- tetragonal YCuAuSi₂ [I4̄m2]: r²SCAN average Y Bader charge 1.73 e, average Cu Bader charge -0.09 e, average Au Bader charge -1.25 e, average Si Bader charge -0.19 e
- monoclinic C₁₁H₈N₂S [P2₁]: r²SCAN+rVV10 average C Bader charge 0.07 e, average H Bader charge 0.09 e, average N Bader charge -0.84 e, average S Bader charge 0.27 e
- hexagonal Sc₄MgC₂Se [P6̄m2]: r²SCAN average Sc Bader charge 1.63 e, average Mg Bader charge -0.66 e, average C Bader charge -2.27 e, average Se Bader charge -1.32 e
- monoclinic CeFeSb₂ [C2/m]: r²SCAN average Ce Bader charge 1.46 e, average Fe Bader charge 0.23 e, average Sb Bader charge -0.85 e
- GeSi2As3 [C2/m]: r²SCAN+rVV10 average Ge Bader charge 0.23 e, average Si Bader charge 0.82 e, average As Bader charge -0.63 e
- LaSb3 [Pm-3m]: r²SCAN+rVV10 average La Bader charge 1.49 e, average Sb Bader charge -0.50 e
- Mg2Ir2Zn3 [C2/m]: r²SCAN average Mg Bader charge 1.58 e, average Ir Bader charge -1.85 e, average Zn Bader charge 0.18 e
- monoclinic Bi₆HfO₈(PO₄)₂ [C2]: r²SCAN average Bi Bader charge 1.99 e, average Hf Bader charge 2.75 e, average P Bader charge 3.86 e, average O Bader charge -1.40 e
- orthorhombic YMg₂ZnSn₂ [Pmc2₁]: r²SCAN average Y Bader charge 1.56 e, average Mg Bader charge 1.44 e, average Zn Bader charge -0.24 e, average Sn Bader charge -2.10 e
- NZP-type RbTi₂(PO₄)₃: r²SCAN average Rb Bader charge 0.90 e, average Ti Bader charge 2.48 e, average P Bader charge 3.91 e, average O Bader charge -1.47 e
- tetragonal MgAl₂Te₄ [I4̄]: r²SCAN+rVV10 average Mg Bader charge 1.60 e, average Al Bader charge 1.99 e, average Te Bader charge -1.40 e
- tetragonal Ag₂FeGeS₄ [I4̄2m]: r²SCAN average Ag Bader charge 0.45 e, average Fe Bader charge 1.08 e, average Ge Bader charge 1.38 e, average S Bader charge -0.84 e
- triclinic Sm(NH₂SO₃)₃·2H₂O [P1̄]: r²SCAN+rVV10 average Sm Bader charge 2.40 e, average N Bader charge -1.38 e, average H Bader charge 0.54 e, average S Bader charge 3.92 e, average O Bader charge -1.40 e
- orthorhombic LiCaAs [Pnma]: r²SCAN average Li Bader charge 0.85 e, average Ca Bader charge 1.40 e, average As Bader charge -2.25 e
- tetragonal MgRu₂Ga₂ [P4/mbm]: r²SCAN average Mg Bader charge 1.61 e, average Ru Bader charge -0.89 e, average Ga Bader charge 0.09 e
- rhombohedral Li₄Pa₃NpTe₈ [R3̄m]: r²SCAN+rVV10 average Li Bader charge 0.90 e, average Pa Bader charge 1.69 e, average Np Bader charge 1.60 e, average Te Bader charge -1.28 e
- monoclinic In₂Sn₅Bi₂ [C2/m]: r²SCAN+rVV10 average In Bader charge 0.15 e, average Sn Bader charge -0.01 e, average Bi Bader charge -0.12 e
- orthorhombic ScPtGe [Pnma]: r²SCAN average Sc Bader charge 1.66 e, average Pt Bader charge -1.59 e, average Ge Bader charge -0.07 e
- monoclinic Rb₂Au₂Se₃ [C2/c]: r²SCAN+rVV10 average Rb Bader charge 0.82 e, average Au Bader charge -0.14 e, average Se Bader charge -0.45 e
- rhombohedral Rb₃NpPu₃S₈ [R3̄m]: r²SCAN+rVV10 average Rb Bader charge 0.81 e, average Np Bader charge 2.02 e, average Pu Bader charge 1.83 e, average S Bader charge -1.25 e
- CaAu3Ga [Pa-3]: r²SCAN average Ca Bader charge 1.45 e, average Au Bader charge -0.66 e, average Ga Bader charge 0.55 e
- NbCoRuGa [F-43m]: r²SCAN average Nb Bader charge 1.20 e, average Co Bader charge -0.27 e, average Ru Bader charge -1.09 e, average Ga Bader charge 0.16 e
- tetragonal InSnMoO₆ [P4₂nm]: r²SCAN+U average In Bader charge 2.03 e, average Sn Bader charge 2.60 e, average Mo Bader charge 2.73 e, average O Bader charge -1.23 e
- tetragonal Ca₂AgAu₂ [P4/mbm]: r²SCAN average Ca Bader charge 1.42 e, average Ag Bader charge -0.45 e, average Au Bader charge -1.19 e